Calculated properties

bare Pt(111) versus amorphous HfO2 with 6.7 OH per nm², initial uptake of tetrakis(dimethylamido)hafnium after the inhibitor bis(dimethylamino)dimethylsilane (100 Pa; a layer with a one-molecule gap in each cell wherever it stays), precursor at 10 Pa by transition-state theory on optB88-vdW//r2SCAN+rVV10 (no better than guessing on published processes) (remark: r2SCAN+rVV10 missed its lab check on sticking probabilities; first steps on ideal surfaces, not a film's selectivity; one patch of a glass that a learned potential made; this approach missed its lab check on selectivity; uptake on HfO2 may be too high; uptake on Pt(111) may be too high) => lg of the substrate-to-substrate uptake rate ratio, Pt(111) divided by HfO₂, T = 150 °C 0.0, lg of the substrate-to-substrate uptake rate ratio, Pt(111) divided by HfO₂, T = 250 °C 0.0, lg of the substrate-to-substrate uptake rate ratio, Pt(111) divided by HfO₂, T = 350 °C 0.0